crystal; space group; system; theory; remark; result
CsNH₂SO₃ (10-2); P2₁/c; outermost layer a half-occupied layer of H, subsurface N, a half-occupied layer of H and O, from the bulk band edges; HSE06; -; CBM depth below vacuum -0.28 eV
Ga₇AlO₁₂; P-1; magnesium substitutional on aluminum; r2SCAN with HSE06 band edges; further charges may be stable; "number of unpaired electrons per defect of charge 0 1; number of unpaired electrons per defect of charge -1 0.00"